First-principles data

compound & symmetry & functional & result \\
\hline
monoclinic Sc$_2$CoAs & P2$_1$/m, monoclinic & r2SCAN & formation energy -0.81 eV per atom \\
triclinic Cu$_6$MgOF$_{11}$ & P1, triclinic & r2SCAN+U & mean Bader basin volume (Cu) 10.5 Å³; mean Bader basin volume (Mg) 4.4 Å³; mean Bader basin volume (O) 14.4 Å³; mean Bader basin volume (F) 13.6 Å³ \\
tetragonal Sc$_3$Cu$_4$ & I4/mmm, tetragonal & r2SCAN & formation energy -0.19 eV per atom \\
monoclinic PtAgSb$_6$ & C2/m, monoclinic & r2SCAN+rVV10 & plasma frequency 3.28 eV; rms Fermi velocity 5.25 ×10⁵ m/s; resistivity times mean free path 25.6 ×10⁻¹⁶ Ω m²; lowest plasma frequency 2.92 eV; highest plasma frequency 3.68 eV; resistivity times mean free path along best axis 21.0 ×10⁻¹⁶ Ω m² \\
D03 Fe$_3$Ni & - & r2SCAN & nearest neighbours (Fe–Fe) 2.47 Å; nearest neighbours (Fe–Ni) 2.47 Å \\
tetragonal TaNi$_{12}$Ga$_3$ & P4/mmm, tetragonal & r2SCAN & states at the Fermi level per eV per atom of its element (Ta 5d) 0.17; states at the Fermi level per eV per atom of its element (Ni 3d) 0.58; states at the Fermi level per eV per atom of its element (Ga 4s) 0.059; states at the Fermi level per eV per atom of its element (Ga 4p) 0.10 \\
rhombohedral K$_2$AgRuBr$_6$ & R$\bar{3}$m, rhombohedral & r2SCAN+rVV10 & field gradient Vzz (Ag) -0.61 ×10²¹ V/m²; field gradient's asymmetry (Ag) 0.26 \\
Ti3SnO7 & P21/m & HSE06 & calculated band gap 2.53 eV \\
monoclinic BaCoGe & C2/m, monoclinic & r2SCAN & field gradient Vzz (Ba) 6.35 ×10²¹ V/m²; field gradient's asymmetry (Ba) 0.84; quadrupole coupling size (Ba) 36.2 MHz; highest NQR line (Ba) 20.1 MHz; field gradient Vzz (Co) 7.02 ×10²¹ V/m²; field gradient's asymmetry (Co) 0.92 \\
orthorhombic ScPTe & Pnma, orthorhombic & r2SCAN & resistivity times mean free path along worst axis 672 ×10⁻¹⁶ Ω m² \\
Gd2Ge2O7 & P1 & HSE06 & calculated least direct gap 5.21 eV \\
monoclinic Y(OH)Se & P2$_1$/m, monoclinic & r2SCAN & energy above hull 0.0 meV/atom; cohesive energy 5.14 eV/atom; density 4.58 g/cm³ \\
monoclinic Pr$_5$Fe$_2$O$_{12}$ & C2/m, monoclinic & r2SCAN+U & volume 14.5 Å³ per atom \\
orthorhombic SrAlO(BO$_3$) & Pccn, orthorhombic & r2SCAN & mean electron effective mass 0.52 electron masses \\
C14H9ClN2 & P21 & r2SCAN+rVV10 & mean electron effective mass 12.00 electron masses \\
tetragonal Sc$_5$ZrAg$_4$ & P4/mmm, tetragonal & r2SCAN & interband ε2 (0.5 eV) 67; interband ε2 (0.75 eV) 47; interband ε2 (1 eV) 25; interband ε2 (1.25 eV) 16; interband ε2 (1.5 eV) 12; interband ε2 (2 eV) 9.5 \\